{"compound": "Pca2₁ Hf0.5Zr0.5O2 with 3.12% Co on cation sites, compensated by vacancies on 1.56% of O sites", "system": "stress-free boundary conditions, one quasirandom Zr16Hf15CoO63 simulation cell, whole-cell polarization switching that swaps polar and spacer layers", "method": "r2SCAN+rVV10", "remark": "not checked against measurements", "switching barrier [meV per formula unit]": 56.7, "energy of the reversed state relative to the start, with the dopants left in place [meV per formula unit]": 18.8, "spontaneous polarization (half the charge switched along c) [μC/cm²]": 50.7}
{"compound": "polar orthorhombic ZrO2 (space group 29) with a cation-site Ge fraction of 6.25%", "system": "(111) epitaxial film, biaxial strain of 0%, alloy modelled by one Zr30Ge2O64 SQS, spatially uniform switching where the spacer layers turn polar and the polar layers turn into spacers", "method": "HSE06 on r2SCAN+rVV10 geometries", "remark": "not checked against measurements", "switching barrier [meV per formula unit]": 16.4}
{"compound": "wurtzite GaN with Zn on 8.33% of the cation sites and Zr on 8.33% of the cation sites", "system": "stress-free, one quasi-random Ga40Zn4Zr4N48 cell, uniform polarization reversal through the layered hexagonal structure", "method": "r2SCAN+rVV10", "remark": "not checked against measurements", "switching barrier [meV per formula unit]": 362.2, "energy of the reversed state relative to the start, with the dopants left in place [meV per formula unit]": 0.3, "spontaneous polarization (half the charge switched along c) [μC/cm²]": 126.6}
{"compound": "Lu,Nb-codoped polar orthorhombic HfO2 (Pca2₁) with 12.5% Lu and 12.5% Nb on the cation sites", "system": "zero external stress, single Hf24Lu4Nb4O64 SQS cell, concerted ferroelectric switching via tetragonal geometry", "method": "PBEsol", "remark": "not checked against measurements", "switching barrier [meV per formula unit]": 58.6, "energy of the reversed state relative to the start, with the dopants left in place [meV per formula unit]": -1.7, "spontaneous polarization (half the charge switched along c) [μC/cm²]": 54.9}
{"compound": "w-Al0.83Sc0.17N:In with In at 4.17% of cation sites", "system": "fully relaxed, one Al38Sc8In2N48 SQS, uniform switching through the layered hexagonal (P6_3/mmc) structure", "method": "r2SCAN+rVV10", "remark": "not checked against measurements", "switching barrier [meV per formula unit]": 177.5, "energy of the reversed state relative to the start, with the dopants left in place [meV per formula unit]": 0.8, "spontaneous polarization (half the charge switched along c) [μC/cm²]": 123.7}
{"compound": "Pca2₁ HfO2 with 18.8% Sc on cation sites, compensated by vacancies on 4.69% of O sites", "system": "stress-free, single Hf26Sc6O61 special quasirandom structure, lowest-barrier path found without constraints for polarization reversal in 32 formula units", "method": "r2SCAN+rVV10", "remark": "not checked against measurements; the polar phase is strongly distorted; a more distorted form of the stress-free polar phase is lower", "switching barrier [meV per formula unit]": 46.9}
{"compound": "Pca2₁ Hf0.5Zr0.5O2 with 6.25% Ga on cation sites, compensated by vacancies on 1.56% of O sites", "system": "(001) layer under equibiaxial strain of -1%, one Hf15Zr15Ga2O63 special quasi-random cell, domain-wall-free polarization reversal through the tetragonal phase", "method": "r2SCAN+rVV10", "remark": "not checked against measurements", "switching barrier [meV per formula unit]": 50.7, "energy of the reversed state relative to the start, with the dopants left in place [meV per formula unit]": 38.4, "spontaneous polarization (half the charge switched along c) [μC/cm²]": 48.6}
{"compound": "polar orthorhombic (Pca21) Hf0.5Zr0.5O2 with Mg on 3.12% of the cation sites and compensating vacancies on 1.56% of the O sites", "system": "(001) film at +2% biaxial strain, one quasi-random Zr16Hf15MgO63 cell, uniform polarization reversal with oxygen crossing the cation planes, through Pbcm", "method": "r2SCAN", "remark": "not checked against measurements", "switching barrier [meV per formula unit]": 167.5, "energy of the reversed state relative to the start, with the dopants left in place [meV per formula unit]": 0.7, "spontaneous polarization (half the charge switched along c) [μC/cm²]": 71.4}
{"compound": "polar Pca2₁ phase of ZrO2 with 3.12 cat.% Ta and N on 1.56% of anion sites", "system": "fully relaxed, one Zr31TaO63N SQS, uniform shift-across (SA) switching path through Pbcm, O passing through the cation planes", "method": "LDA", "remark": "not checked against measurements", "switching barrier [meV per formula unit]": 129.9, "energy of the reversed state relative to the start, with the dopants left in place [meV per formula unit]": 2.9, "spontaneous polarization (half the charge switched along c) [μC/cm²]": 66.1}
{"compound": "polar orthorhombic (Pca21) HfO2 with Sc on 3.12% of the cation sites and Ta on 3.12% of the cation sites", "system": "stress-free, one quasi-random Hf30ScTaO64 cell, uniform polarization reversal with the polar and spacer layers swapping roles", "method": "r2SCAN+rVV10", "remark": "not checked against measurements", "switching barrier [meV per formula unit]": 85.9, "energy of the reversed state relative to the start, with the dopants left in place [meV per formula unit]": -0.2, "spontaneous polarization (half the charge switched along c) [μC/cm²]": 54.1}
{"compound": "polar orthorhombic (Pca21) Hf0.5Zr0.5O2 with Al on 6.25% of the cation sites and compensating vacancies on 1.56% of the O sites", "system": "(111) film at +2% biaxial strain, one quasi-random Hf15Zr15Al2O63 cell, uniform polarization reversal with oxygen crossing the cation planes, through Pbcm", "method": "r2SCAN", "remark": "not checked against measurements", "switching barrier [meV per formula unit]": 167.8, "energy of the reversed state relative to the start, with the dopants left in place [meV per formula unit]": 12.6, "spontaneous polarization (half the charge switched along c) [μC/cm²]": 81.2}
{"compound": "w-Al0.67Sc0.33N:Ga with Ga at 25% of cation sites", "system": "stress-free, single Al20Sc16Ga12N48 special quasirandom structure, lowest-barrier path found without constraints for polarization reversal in 48 formula units", "method": "PBEsol", "remark": "not checked against measurements", "switching barrier [meV per formula unit]": 66.0}
{"compound": "polar orthorhombic HfO2 (space group 29) with a cation-site Ti fraction of 12.5%", "system": "stress-free boundary conditions, one quasirandom Hf28Ti4O64 simulation cell, whole-cell polarization switching that swaps polar and spacer layers", "method": "LDA", "remark": "not checked against measurements", "switching barrier [meV per formula unit]": 95.3, "energy of the reversed state relative to the start, with the dopants left in place [meV per formula unit]": 0.2, "spontaneous polarization (half the charge switched along c) [μC/cm²]": 58.4}
{"compound": "Pca2₁ Hf0.5Zr0.5O2 with 6.25% Y on cation sites, compensated by vacancies on 1.56% of O sites", "system": "(111) epitaxial film, biaxial strain of -1%, alloy modelled by one Hf15Zr15Y2O63 SQS, spatially uniform switching where the spacer layers turn polar and the polar layers turn into spacers", "method": "LDA", "remark": "not checked against measurements", "switching barrier [meV per formula unit]": 43.2, "energy of the reversed state relative to the start, with the dopants left in place [meV per formula unit]": 20.0, "spontaneous polarization (half the charge switched along c) [μC/cm²]": 52.8}
{"compound": "w-ZnO:Mg with Mg at 33.3% of cation sites", "system": "(0001) film, +2% biaxial strain, Zn32Mg16O48 SQS cell, homogeneous polarization switching via the h-BN-like structure", "method": "r2SCAN", "remark": "not checked against measurements", "switching barrier [meV per formula unit]": 104.7, "energy of the reversed state relative to the start, with the dopants left in place [meV per formula unit]": -0.1}
{"compound": "w-AlN:In with In at 16.7% of cation sites", "system": "(0001) film, -2% biaxial strain, Al40In8N48 SQS cell, homogeneous polarization switching via the h-BN-like structure", "method": "HSE06 on r2SCAN+rVV10 geometries", "remark": "not checked against measurements", "switching barrier [meV per formula unit]": 654.6}
{"compound": "Pca2₁ HfO2 with 3.12% Sr on cation sites, compensated by vacancies on 1.56% of O sites", "system": "(111) epitaxial film, +1% biaxial strain, alloy modeled by one Hf31SrO63 SQS, polarization reversal of 32 formula units along the lowest path found without constraints", "method": "r2SCAN", "remark": "not checked against measurements", "switching barrier [meV per formula unit]": 52.6}
{"compound": "polar orthorhombic (Pca21) HfO2 with Si on 3.12% of the cation sites and uncompensated vacancies on 1.56% of the O sites", "system": "stress-free, one quasi-random Hf31SiO63 cell, uniform polarization reversal with the polar and spacer layers swapping roles", "method": "r2SCAN", "remark": "not checked against measurements; another path to the same state is lower", "switching barrier [meV per formula unit]": 67.0}
{"compound": "Pca2_1 Hf0.5Zr0.5O2:(Y,Gd) with 6.25% Y and 6.25% Gd on the cation sublattice and 3.12% charge-compensating V_O on the O sublattice", "system": "fully relaxed, one Hf14Zr14Y2Gd2O62 SQS, uniform shift-across (SA) switching path through Pbcm, O passing through the cation planes", "method": "r2SCAN", "remark": "not checked against measurements", "switching barrier [meV per formula unit]": 175.0, "energy of the reversed state relative to the start, with the dopants left in place [meV per formula unit]": 23.4, "spontaneous polarization (half the charge switched along c) [μC/cm²]": 70.4}
{"compound": "wurtzite GaN with Ca on 12.5% of the cation sites and compensating vacancies on 4.17% of the N sites", "system": "stress-free, one quasi-random Ga42Ca6N46 cell, lowest unconstrained path found for polarization reversal in 48 formula units", "method": "r2SCAN", "remark": "not checked against measurements", "switching barrier [meV per formula unit]": 69.4}
{"compound": "Y,Ta-codoped polar orthorhombic ZrO2 (Pca2₁) with 6.25% Y and 6.25% Ta on the cation sites", "system": "(001) layer under equibiaxial strain of 0%, one Zr28Y2Ta2O64 special quasi-random cell, domain-wall-free polarization reversal through the tetragonal phase", "method": "PBEsol", "remark": "not checked against measurements; probably an upper bound", "switching barrier [meV per formula unit]": 38.9}
{"compound": "polar orthorhombic (Pca21) ZrO2 with Lu on 6.25% of the cation sites and Ta on 6.25% of the cation sites", "system": "stress-free, one quasi-random Zr28Lu2Ta2O64 cell, uniform polarization reversal with oxygen crossing the cation planes, through Pbcm", "method": "r2SCAN", "remark": "not checked against measurements", "switching barrier [meV per formula unit]": 141.0, "energy of the reversed state relative to the start, with the dopants left in place [meV per formula unit]": -0.3, "spontaneous polarization (half the charge switched along c) [μC/cm²]": 68.1}
{"compound": "wurtzite AlN with B on 8.33% of the cation sites", "system": "(0001) film at +2% biaxial strain, one quasi-random Al44B4N48 cell, uniform polarization reversal through the layered hexagonal structure", "method": "r2SCAN+rVV10", "remark": "not checked against measurements", "switching barrier [meV per formula unit]": 286.0, "energy of the reversed state relative to the start, with the dopants left in place [meV per formula unit]": 0.0}
{"compound": "w-Al0.67Sc0.33N with 12.5% Ge and 4.17% compensating vacancies on the cation sublattice", "system": "fully relaxed, one Al24Sc16Ge6N48 SQS, uniform switching through the layered hexagonal (P6_3/mmc) structure", "method": "r2SCAN+rVV10", "remark": "not checked against measurements", "switching barrier [meV per formula unit]": 112.0, "energy of the reversed state relative to the start, with the dopants left in place [meV per formula unit]": 0.0, "spontaneous polarization (half the charge switched along c) [μC/cm²]": 107.7}
{"compound": "polar orthorhombic ZrO2 (space group 29) with a cation-site Sn fraction of 12.5%", "system": "fully relaxed, one Zr28Sn4O64 SQS, uniform shift-across (SA) switching path through Pbcm, O passing through the cation planes", "method": "HSE06 on r2SCAN+rVV10 geometries", "remark": "not checked against measurements", "switching barrier [meV per formula unit]": 165.4}
{"compound": "wurtzite AlN alloyed with Ca and Zr at 8.33% and 8.33% of the cation sites, respectively", "system": "fully relaxed, one Al40Ca4Zr4N48 SQS, uniform switching through the layered hexagonal (P6_3/mmc) structure", "method": "HSE06 on r2SCAN+rVV10 geometries", "remark": "not checked against measurements", "switching barrier [meV per formula unit]": 191.1}
{"compound": "polar orthorhombic (Pca21) Hf0.5Zr0.5O2 with Y on 12.5% of the cation sites, Ce on 6.25% of the cation sites and compensating vacancies on 3.12% of the O sites", "system": "stress-free, one quasi-random Hf13Zr13Y4Ce2O62 cell, lowest unconstrained path found for polarization reversal in 32 formula units", "method": "HSE06 on r2SCAN+rVV10 geometries", "remark": "not checked against measurements; the polar phase is strongly distorted; a more distorted form of the stress-free polar phase is lower", "switching barrier [meV per formula unit]": 84.7}
{"compound": "w-GaN:Y with Y at 8.33% of cation sites", "system": "(0001) film, -2% biaxial strain, Ga44Y4N48 SQS cell, homogeneous polarization switching via the h-BN-like structure", "method": "PBEsol", "remark": "not checked against measurements", "switching barrier [meV per formula unit]": 560.9, "energy of the reversed state relative to the start, with the dopants left in place [meV per formula unit]": 0.3}
{"compound": "Pca2₁ Hf0.5Zr0.5O2 with 6.25% Sc on cation sites, compensated by vacancies on 1.56% of O sites", "system": "(001) epitaxial film, -3% biaxial strain, alloy modeled by one Hf15Zr15Sc2O63 SQS, polarization reversal of 32 formula units along the lowest path found without constraints", "method": "LDA", "remark": "not checked against measurements; the path passes a structure below both polar states", "switching barrier [meV per formula unit]": 26.2}
{"compound": "w-GaN:Er with Er at 8.33% of cation sites", "system": "stress-free, single Ga44Er4N48 special quasirandom structure, lowest-barrier path found without constraints for polarization reversal in 48 formula units", "method": "PBEsol", "remark": "not checked against measurements", "switching barrier [meV per formula unit]": 97.6}
{"compound": "polar Pca2₁ phase of ZrO2 with 6.25 cat.% Gd and F on 3.12% of anion sites", "system": "stress-free boundary conditions, one quasirandom Zr30Gd2O62F2 simulation cell, whole-cell polarization switching that swaps polar and spacer layers", "method": "r2SCAN+rVV10", "remark": "not checked against measurements", "switching barrier [meV per formula unit]": 49.0, "energy of the reversed state relative to the start, with the dopants left in place [meV per formula unit]": 30.2, "spontaneous polarization (half the charge switched along c) [μC/cm²]": 49.7}
{"compound": "polar Pca2₁ orthorhombic Hf0.5Zr0.5O2", "system": "ε = +1% (biaxial), (001) film, Hf16Zr16O64 SQS supercell, uniform P reversal, oxygen moving across the cation planes via a Pbcm structure", "method": "PBEsol", "remark": "not checked against measurements", "switching barrier [meV per formula unit]": 154.8, "spontaneous polarization (half the charge switched along c) [μC/cm²]": 68.0}